formula; system; theory; remark; mean E_ads per H vs. ½ H2(g), negative = exothermic [eV]
atomic H adlayer on the Al-terminated Al3Ti(110) surface; H coverage of 10.0 atoms/nm²; rev-vdW-DF2; this method missed its lab check on pure metals; -0.10
layer of atomic H on the Al-terminated γ-TiAl(110) surface; indices of the four-atom cell, 10.2 H atoms/nm²; BEEF-vdW on rescaled rev-vdW-DF2 geometries; the same calculation in rev-vdW-DF2 missed its lab check on pure metals; -0.26
layer of atomic H on the TiN(100) surface; H coverage of 9.8 atoms/nm²; RPBE on rescaled rev-vdW-DF2 geometries; "the same calculation in rev-vdW-DF2 missed its lab check on pure metals; metastable, as a structure with two adatoms bonded lies lower"; 0.47
layer of atomically adsorbed H on the Ti5Si3(0001) face terminated by both Si and Ti; H coverage of 10.4 atoms/nm²; BEEF-vdW on rescaled rev-vdW-DF2 geometries; the same calculation in rev-vdW-DF2 missed its lab check on pure metals; -0.23